Simulation summary

## GaMg6Zn3 [P6_3mc]
revTPSS results
volume per atom: 19.1 Å3/atom

## CsLuW2O8 [P-3m1], temperature: 300
Boltzmann equation in r2SCAN results
mean ratio of phonon line width to phonon frequency at room temperature (DFT-BTE, r2SCAN): 34.30 %

## TiV6O17 [C2/m]
r2SCAN+D4 results
total magnetic moment per atom: 0.00 μB/atom

## HoLiMgN4W [I-4]
HSE results
remark: 4f levels left out
computed smallest direct gap: 3.93 eV
computed band gap in the presence of spin-orbit coupling: 3.73 eV